Calculated properties

- C14H24N2NiO15P4 (C2/c), at 1 GPa: hybrid DFT (HSE06) theoretical band gap 3.98 eV
- KCuH3 (I4/mmm): DFT (r2SCAN) volume 11.9 Å³ per atom
- BaHg2 (Imma): hybrid DFT (HSE06) elastic Debye temperature 88.99 K
- CaAl2 (R-3m): hybrid DFT (HSE06) density of states within about 0.2 eV of the Fermi level 0.279 states/eV per atom